## Ce1 Pd2 Si2 (No. 139), (100) slab, 6.2 Å thin film
PBEsol+SOC results
magnetization M: 0.13 μB/atom